Simulation summary

Compound	Space group	Case	Method	Result
intermetallic PdAg2Hg	No. 123	-	DFT (PBEsol)	magnetization M 0.0 μ_B/atom
strontium sulfide (SrS3)	No. 113	-	HSE06+D3	magnetization M 0.0 μ_B/atom
Ag1 I1 P8	No. 6	-	r2SCAN meta-GGA	density 2.80 g/cc; atomisation energy per atom 3.15 eV atom⁻¹
Bi1 In1 Se2 Te1	No. 156	-	HSE06 with spin-orbit coupling	α_R (VBM, HSE06) 1.82 eV Å; HSE06-calculated overall uniaxial share of spin polarisation at the conduction band edge 49 %; difference between the minimum direct gap and the fundamental gap (HSE06+SOC) 0.11 eV; overall uniaxial spin fraction at the valence band maximum in HSE06 50 %; valley splitting at the valence band maximum (HSE06) 0.000 meV
scandium palladium arsenide (ScPdAs)	No. 216	-	r2SCAN meta-GGA	ε_inf 16.41
C-type Y2O3	-	temperature: 300	r2SCAN meta-GGA	κ_L along the highest-κ direction at 300 K (r2SCAN, BTE) 13.19 W m-1 K-1; mean κ_lat at 300 K with no phonon–isotope scattering (r2SCAN phonon BTE) 13.26 W m-1 K-1; relative weight of four-phonon processes in the scattering of heat-conducting phonons at 300 K (r2SCAN Boltzmann transport) 2 %; κ-weighted median phonon MFP (r2SCAN, BTE, 300 K) 128.9 nm
CuNbS2	Pnma	-	HSE06 hybrid DFT	computed band gap E_g 0.3 eV
Re2Se3S	Imm2	-	r2SCAN+rVV10	ΔH_f -0.5 eV atom⁻¹
scandium zirconium tin boride (Sc2Zr3Sn3B)	No. 193	-	a learned potential, quasi-harmonic to first order, on a structure that the potential relaxed and DFT didn't	thermal expansion coefficient along the c axis at 300 K from a machine-learned potential 12.5 10⁻⁶/K
yttrium gallium sulfide (Y2GaS2)	No. 129	-	r2SCAN+rVV10, for the best-conducting or the mean polarisation	lowest plasmon resonance energy (max-conductivity or avg. polarization) 17.51 eV
rubidium calcium rhodium hydride (RbCaRhH6)	No. 216	-	r2SCAN meta-GGA	density 3.38 g/cc; energy relative to the most stable decomposition products 42 meV/atom; atomisation energy per atom 2.95 eV atom⁻¹
F6 K1 Li1 Si1	No. 216	-	r2SCAN+rVV10	ε(0) 6